First-principles data

PET-OMAD-S (machine-learned potential) run on SnPb4S2Te3 (I4mm), -0.8% biaxial strain in the (001) plane finished: energy relative to the unstrained cell = 1.577 meV/atom, mean in-plane stress, positive in tension = -1.080 GPa